{"formula": "O2SeTe", "sg": "P4/mmm, #123", "case": "on the lattice of WO2Se", "xc": "DFT-PBE", "average DOS within approximately ±0.2 eV of the Fermi level [states/eV per atom]": 0.697, "mean carrier speed at the Fermi energy [10⁵ m/s]": 3.251}
{"formula": "Mg3CuO4", "sg": "C2/m", "xc": "PBE+D3(BJ)", "magnetization M [μ_B/atom]": 0.1}